{"compound": "Ba2ZrGeO6", "space_group": "No. 225", "method": "DFT (PBEsol)", "cell volume per atom [Å³/atom]": 13.1}
{"compound": "BaLuO6Br", "space_group": "No. 149", "system": "at 3 GPa", "method": "DFT (r2SCAN)", "cell volume per atom [Å³/atom]": 15.1}
{"compound": "LiSeO3F", "space_group": "C2/m", "method": "r2SCAN+D3(BJ)", "cell volume per atom [Å³/atom]": 13.4}
{"compound": "RbKBaSrI6", "space_group": "No. 146", "method": "PET-OMAD-S+D3(BJ) (machine-learned potential)", "cell volume per atom [Å³/atom]": 46.2}
{"compound": "LiLaTe2", "space_group": "No. 166", "method": "optB88-vdW", "cell volume per atom [Å³/atom]": 31.6}
{"compound": "IrRh5Si4", "space_group": "No. 12", "method": "DFT (r2SCAN)", "cell volume per atom [Å³/atom]": 13.9}
{"compound": "Sc3Au2Cu", "space_group": "No. 123", "method": "DFT (r2SCAN)", "cell volume per atom [Å³/atom]": 18.6}
{"compound": "InSn2Sb", "space_group": "No. 160", "method": "DFT (r2SCAN)", "cell volume per atom [Å³/atom]": 29.0}
{"compound": "W3Ta", "space_group": "No. 223", "method": "DFT (r2SCAN)", "cell volume per atom [Å³/atom]": 16.7}
{"compound": "TaAg2", "space_group": "No. 63", "method": "SOGGA", "cell volume per atom [Å³/atom]": 16.6}
{"compound": "Ag2B2TeSe3", "space_group": "No. 5", "method": "DFT (r2SCAN)", "cell volume per atom [Å³/atom]": 20.2}
{"compound": "GaAl2P2As", "space_group": "P3m1", "system": "+0.75% biaxial strain in the (0001) plane", "method": "GFN1-xTB (tight binding)", "cell volume per atom [Å³/atom]": 22.1}